harmonic transition-state theory on rev-vdW-DF2 predicts that the reaction cyclo[C(CC)CHCHCHCHCH]* + O* → cyclo[C(CC)CCHCHCHCH]* + OH* on Ru(10-15) (remark: this method missed its lab check on barriers) has a log10 k_fwd (s⁻¹ per site, unit coverages) at 200 °C of -2.1, a log10 k_fwd (s⁻¹ per site, unit coverages) at 300 °C of 0.6, a log10 k_fwd (s⁻¹ per site, unit coverages) at 400 °C of 2.5 and a log10(k_rev/s⁻¹) at 300 °C, per site at unit coverages of 4.1.

harmonic transition-state theory on r2SCAN+rVV10//rev-vdW-DF2 gives the elementary step CH₂C(O)CHC(CH)O* + * → CH₂C(O)CHC(C)O* + H* on Mo(111) (remark: the same calculation in rev-vdW-DF2 missed its lab check on barriers) a lg(k_fwd/s⁻¹) at 200 °C of 11.4, a lg(k_fwd/s⁻¹) at 300 °C of 11.6, a lg(k_fwd/s⁻¹) at 400 °C of 11.8 and a log10(k_rev/s⁻¹) at 300 °C, per site at unit coverages of 2.8.